We ran r2SCAN+rVV10 on the (100) surface plane of PdSeO3 (space group P2_1/m) (outermost layer Se, subsurface 3 O) and found that its offset of the empty surface band minimum below the bulk CBM is 0.43 eV and its tensile surface stress τ averaged over in-plane directions is 0.4 N/m. When Y on Hf's site next to Y on Zr's site in HfZrO4 (space group Pc) (an ordered alloy) is calculated with HSE06 hybrid DFT, the charge-state transition level (0/−2) referenced to the VBM is 0.92 eV and the charge-state transition level (0/−2) under the CBM is 4.67 eV. When a neutral Ru-site vacancy in intermetallic RuAl2 (space group Fddd) (Ru-rich) is calculated with r2SCAN meta-GGA, the change in total magnetic moment is 0.0 μB. We ran HSE06 hybrid DFT on a Ge-site vacancy in Be2GeSiP4 (space group I-4) (remark: further charges may be stable) and found that its charge-state transition level (+2/+1) referenced to the VBM is 0.29 eV, its charge-state transition level (+2/+1) under the CBM is 1.29 eV, its charge-state transition level (+1/0) referenced to the VBM is 0.79 eV and its charge-state transition level (+1/0) under the CBM is 0.79 eV. We ran r2SCAN meta-GGA on a neutral O-site vacancy in Egyptian blue (CuCaSi4O10) (site 16g at 0.01 0.15 0.08, O-rich) and found that its defect formation enthalpy ΔHf is 5.24 eV. When Zr-site Al in Ba6SrZrB6O18 (space group R-3) is calculated with r2SCAN with HSE06 band edges (remark: further charges may be stable), the zero-phonon line for electron capture in charge state 0 is 4.38 eV, the Franck-Condon shift dFC for capture of an electron by a center of charge 0 is 1.22 eV, the mean phonon energy of the q → q − 1 electron-capture transition with q = 0 is 79 meV, the lower bound on the electron–phonon coupling strength (Huang–Rhys S) for electron capture at defect charge 0 is 15.5, the classical electron capture barrier ΔEb (initial charge 0) is 2.05 eV and the photoluminescence peak energy for radiative recombination of a conduction-band electron with the defect in charge state 0 is 3.16 eV. When the (10-11) surface plane of K3Nb3O12B2 (space group P-62m) (outermost layer half a layer of NbO, subsurface K) is calculated with r2SCAN meta-GGA, the surface energy is 0.93 J/m². We ran r2SCAN+rVV10 on the (0001) surface plane of ordered W0.5Mo0.5Se2 (space group P-6m2) (outermost layer Se, subsurface Mo and, on the other side, outermost layer Se, subsurface W) and found that its γ_avg is 0.19 J/m², its work of cleavage is 24.1 meV Å⁻² and its mean surface stress (fxx + fyy)/2 (tension positive) is 0.1 N/m.